Simulation summary

Cu3TaSeS2Te (space group Cm, No. 8) by HSE06 hybrid DFT (remark: doubtful: it includes the strain energy of another functional's geometry) -> enthalpy of mixing ΔH_mix from the R3m end members Cu3TaS3Te and Cu3TaSe3Te -0.342 meV/atom